Calculated properties

formula & functional & result \\
\hline
O hopping along Si³⁺-Si³⁺-O at a Si(001)/SiO2 interface, model B (entry 2: Si-Si 2.26 Å, Si-O-Si 125°) with charge +2 & r2SCAN (VASP, on a learned potential's structure) & energy change in the hop 6.26 eV; migration barrier 6.74 eV \\
Si hopping along O-Si⁴⁺-O at a Si(111)/SiO2 interface, model A (around 16: Si-O-Si 139° and 152°) & HSE06 hybrid DFT & formation energy relative to the atom in crystalline Si 4.22 eV; energy change in the hop 0.646 eV; migration barrier 2.37 eV \\